Simulation summary

Compound	Space group	Theory	Remark	Ratio of bulk modulus to shear modulus	P-wave velocity VP [km s⁻¹]	Speed of sound (transverse waves) [km s⁻¹]	Average sound velocity [km s⁻¹]	θD [K]	Minimum lattice thermal conductivity [W/(m·K)]	lab value
MgFeRh2C	P4/mmm, No. 123	r2SCAN	metallic, and in good metals electrons carry most of the heat	2.24	6.23	3.30	3.69	470	1.3	-
BaMg11Pd	C2/m, No. 12	r2SCAN	metallic, and in good metals electrons carry most of the heat	2.11	4.81	2.59	2.89	299	0.67	-
C3H9N3O3	P-1, No. 2	r2SCAN+rVV10	-	3.33	4.07	1.88	2.12	303	1.0	-
Al3BC3	P63cm, No. 185	r2SCAN	-	2.38	9.65	5.01	5.60	742	2.2	-
Bi2Se3	P21/m, No. 11	r2SCAN+rVV10	-	2.30	2.65	1.39	1.56	148	0.31	Bi2Se3 (R-3m): Debye temperature = 182 K (0 K)
IrGaSn3	C2/m, No. 12	r2SCAN	metallic, and in good metals electrons carry most of the heat	2.22	3.89	2.06	2.31	244	0.56	-
B2 HfCo	-	r2SCAN	metallic, and in good metals electrons carry most of the heat	1.77	4.63	2.63	2.92	346	0.87	-
Sr2CuGe2	C2/m, No. 12	r2SCAN	metallic, and in good metals electrons carry most of the heat	1.62	4.17	2.43	2.69	273	0.58	-
ordered Na0.5Li1.5Ge	Pnma, No. 62	r2SCAN	metallic, and in good metals electrons carry most of the heat	1.24	4.72	2.94	3.24	368	0.86	-
CsSnS3	P-1, No. 2	r2SCAN+rVV10	-	2.12	2.84	1.53	1.71	163	0.34	-
Sr2CuZn7	P-4m2, No. 115	r2SCAN	metallic, and in good metals electrons carry most of the heat	3.07	3.75	1.78	2.01	221	0.56	-
Y3RhIr2ZnIn2	Amm2, No. 38	r2SCAN	metallic, and in good metals electrons carry most of the heat	3.14	4.15	1.96	2.21	240	0.60	-
Zn4Al3	P-1, No. 2	r2SCAN	metallic, and in good metals electrons carry most of the heat	2.97	4.90	2.36	2.66	319	0.87	-
LaCoAsO6	C2, No. 5	r2SCAN+U	-	2.52	6.68	3.40	3.81	495	1.4	-
Ba6Rh2Te	P-31m, No. 162	r2SCAN	metallic, and in good metals electrons carry most of the heat	2.97	2.49	1.20	1.35	112	0.21	-
KCu3S2	C2/m, No. 12	r2SCAN	-	2.32	4.15	2.17	2.43	277	0.69	-
MgB2O(OH)6	P42/n, No. 86	r2SCAN	-	1.41	6.90	4.17	4.61	706	2.2	-
CaTi2O5	Pmmn, No. 59	r2SCAN	-	1.53	6.23	3.68	4.08	519	1.4	-
MgCdSe2	P-4m2	r2SCAN+rVV10	-	3.33	4.03	1.86	2.10	208	0.48	-
V2F7	C2/c, No. 15	r2SCAN+U	-	1.41	4.18	2.52	2.79	342	0.87	-
Ca4LaY3Se8	R-3m, No. 166	r2SCAN+rVV10	metallic, and in good metals electrons carry most of the heat	1.62	4.98	2.90	3.21	327	0.70	-
yttrium iron garnet (Y3Fe5O12)	-	r2SCAN+U	-	2.16	7.20	3.85	4.31	561	1.6	longitudinal speed of sound = 7.29 km/s (garnet, 293 K), transverse speed of sound = 3.886 km/s (garnet, 293 K, Hill average of single-crystal elastic constants, ultrasonic pulse), Debye temperature = 567 K (garnet, cubic, 293 K, from elastic constants, Hill average of single-crystal constants, ultrasonic pulse)
TiVCr	Imma, No. 74	r2SCAN	metallic, and in good metals electrons carry most of the heat	4.43	6.30	2.62	2.97	367	1.1	-
alpha-ZrF4	-	r2SCAN	-	1.82	6.34	3.57	3.97	515	1.4	-
InO	I4/mmm, No. 139	r2SCAN	-	3.52	4.72	2.14	2.42	273	0.72	-
LiN3O4·2H2O	C2/c, No. 15	r2SCAN+rVV10	-	1.98	4.56	2.50	2.79	396	1.2	-
Sc2NbZn	P4/mmm, No. 123	r2SCAN	metallic, and in good metals electrons carry most of the heat	1.97	5.37	2.95	3.29	364	0.87	-
Y3In3ZrSe8	R-3m	r2SCAN+rVV10	-	1.47	3.70	2.21	2.45	238	0.48	-
Mg10FeO11	P-1	r2SCAN+U	-	1.33	9.37	5.74	6.33	894	2.6	-
AgBS2O8	P4/ncc	r2SCAN	-	2.99	3.91	1.88	2.11	279	0.84	-
Sc7C2Cl10	C2/m, No. 12	r2SCAN	metallic, and in good metals electrons carry most of the heat	1.39	4.83	2.93	3.23	352	0.80	-
Tl3Y2SbS6	C2/m, No. 12	r2SCAN+rVV10	-	1.84	3.88	2.18	2.43	245	0.53	-